{"formula": "N-decorated Σ9 (221)[1-10] symmetric tilt grain boundary in fcc Ir", "case": "interstitial solute, N/A = 2.25 nm⁻²", "xc": "r²SCAN", "shortest N-Ir distance [Å]": 2.03, "Bader charge of the N solute [e]": -0.90, "expansion normal to the boundary, relative to the clean one [Å]": 0.08}